Relaxed structures from a DFT study of an O vacancy holding one H in amorphous Sn-Zn oxide (Sn:Zn = 1:1)

They can include metastable forms and reference structures, such as a clean host or a free molecule. Learned potentials proposed many of the starting structures, and made any amorphous part.

A periodic cell (HO92Sn31Zn31, charge +1), relaxed in HSE06:
155
Lattice="12.4516 0 0 0 12.4516 0 0 0 12.4516" pbc="T T T"
O 4.645 7.115 0.113
O 7.133 4.827 0.244
O 2.09 3.934 0.391
Zn 8.855 7.692 0.362
Sn 4.083 11.947 0.42
Zn 2.096 9.686 0.482
Zn 11.918 8.368 0.6
Zn 5.47 8.949 0.589
O 10.175 9.087 0.683
O 5.997 11.223 0.73
O 10.149 6.248 0.838
O 3.667 1.428 0.867
O 9.375 3.181 0.891
O 7.065 7.717 1.215
O 11.975 4.395 1.302
Sn 5.863 5.942 1.275
O 0.518 6.801 1.327
O 7.186 1.562 1.413
O 0.713 0.754 1.477
Sn 0.724 2.789 1.47
O 4.624 4.328 1.61
Sn 7.654 11.893 1.612
O 9.629 12.131 2.003
O 8.123 9.98 2.32
O 12.194 10.303 2.331
O 3.54 11.593 2.333
O 2.301 9.017 2.409
Sn 10.181 10.175 2.384
Sn 11.43 6.064 2.539
Zn 1.972 7.092 2.53
O 5.323 9.37 2.474
Zn 8.843 3.941 2.589
Zn 3.149 0.985 2.882
Zn 0.196 12.068 2.946
O 2.164 2.871 2.992
Zn 10.288 1.193 3.135
O 11.865 2.485 3.135
O 5.866 6.653 3.142
O 6.991 4.103 3.2
O 11.204 7.936 3.185
Sn 6.979 8.537 3.168
Sn 6.734 1.991 3.41
O 2.984 5.757 3.387
O 4.745 2.115 3.456
O 9.978 5.086 3.479
Sn 3.75 9.925 3.486
O 6.959 12.426 3.479
Sn 3.838 3.92 3.609
Zn 0.352 9.037 3.805
O 8.797 2.23 3.887
O 1.557 0.397 4.153
O 8.148 7.249 4.2
O 12.412 5.479 4.3
O 11.218 12.444 4.283
Zn 11.232 3.902 4.418
O 9.895 9.912 4.384
Zn 0.907 2.205 4.45
Sn 6.855 5.63 4.613
Zn 9.919 7.929 4.723
O 4.406 8.395 4.736
O 1.569 7.701 4.822
O 4.902 5.098 4.998
O 6.762 9.632 4.965
Sn 3.433 6.676 5.123
O 3.323 10.96 5.113
Zn 7.156 11.559 5.221
O 6.656 2.164 5.445
O 0.16 10.254 5.389
O 3.439 2.994 5.555
Sn 10.711 11.2 5.705
Sn 8.532 2.702 5.883
O 8.075 4.641 5.876
Sn 1.435 11.86 5.863
O 10.497 2.972 5.973
Sn 0.374 6.518 6.04
Zn 4.797 1.743 6.125
O 0.708 3.055 6.112
O 2.166 5.529 6.236
O 11.112 7.55 6.198
Sn 5.851 8.579 6.375
O 8.811 11.819 6.389
O 6.626 6.714 6.468
O 5.713 12.343 6.514
O 2.861 0.573 6.795
O 4.138 7.25 6.933
O 12.149 12.289 6.91
Sn 2.426 3.752 7.075
Sn 4.02 11.417 7.062
Zn 0.186 9.512 7.296
O 2.038 10.515 7.331
Zn 8.489 5.674 7.402
O 10.44 9.93 7.387
Sn 11.744 3.437 7.513
O 12.164 5.361 7.552
O 4.713 9.659 7.558
Zn 5.257 5.91 7.75
Zn 2.958 8.577 7.701
O 8.244 2.06 7.756
O 1.129 7.828 7.765
O 7.364 9.342 7.852
Zn 6.74 0.817 8.029
Zn 10.452 7.988 7.994
O 4.094 4.418 8.167
Sn 8.798 10.881 8.214
O 9.871 4.542 8.302
O 5.154 1.834 8.491
O 8.793 7.12 8.512
O 1.185 3.316 8.572
Zn 11.664 0.512 8.671
O 10.934 2.294 8.937
Zn 1.62 11.432 9.09
O 3.593 11.557 9.112
O 7.341 11.861 9.189
Sn 9.001 3.064 9.328
O 7.002 4.223 9.323
O 0.345 9.949 9.335
O 10.161 11.915 9.322
Zn 11.221 5.67 9.363
O 5.637 7.019 9.464
Sn 7.44 8.195 9.509
Sn 5.126 3.477 9.645
O 11.488 7.552 9.637
Zn 4.036 0.834 9.809
O 3.11 8.45 9.762
O 0.807 0.509 9.913
Sn 0.956 8.039 9.927
O 9.147 9.572 9.989
Zn 1.311 2.601 10.313
Zn 3.949 10.115 10.31
Zn 11.227 10.45 10.298
O 3.332 2.499 10.548
O 1.974 6.411 10.74
Sn 3.969 6.771 10.702
O 8.518 1.797 10.839
Zn 7.459 5.479 10.792
O 9.1 4.332 10.941
H 8.95 9.962 10.858
O 4.457 4.856 11.023
O 11.914 4.949 11.029
Sn 6.611 11.056 10.991
Zn 9.605 0.17 11.128
O 5.063 12.358 11.143
O 7.854 7.289 11.176
O 5.776 2.705 11.523
O 0.802 8.837 11.793
O 11.274 11.737 11.771
O 0.234 2.242 11.915
Sn 0.509 0.247 11.971
O 8.231 11.629 12.046
O 2.148 11.586 12.106
Zn 1.016 5.473 12.192
O 3.969 9.887 12.223
Sn 7.617 2.832 12.347
Sn 10.512 4.538 12.338
Sn 3.935 3.219 12.443
